* Sn₄SrTe₅ in Immm, (011) surface, outermost layer a half-occupied layer of Te, subsurface Sn, Te, Sn, Te and Sr, from the bulk band edges: HSE06 conduction band minimum below the vacuum level 3.88 eV